Calculated properties

Crystal	Symmetry	System	Method	Bulk modulus [GPa]
tetragonal CaAgPb2	P4/nmm	-	r²SCAN	45
monoclinic FePtPdNi	P2/m	-	MACE-MPA-0 (machine-learned potential)	198
hexagonal SbSeBr	P63mc	keeping the SbSeCl lattice	HSE06+D3	29
orthorhombic YIn3AlN5	Imm2	-	HSE06	147